DFT results

rSCAN gives La2FeAlO6 (R-3) (remark: doubtful: the run may have ended in a false, metastable or unconverged electronic or spin state) a total magnetic moment per atom of 0.25 μ_B/atom.

PBE+D3(BJ) predicts that ZrSe2 (P-3m1) (remark: doubtful) has a volume per atom of 24.2 Å³/atom.

LDA predicts that Mo2WCrO12 (Imm2) (remark: doubtful) has a harmonic average of the effective mass of holes over crystal directions of 0.722 mₑ.

GFN1-xTB (tight binding) gives Al2GaPAs2 (P3m1) (uniaxially strained by +0.75% along [0001]) an elastic strain energy of 0.414 meV per atom and a σ (uniaxial, tension positive) of 0.798 GPa.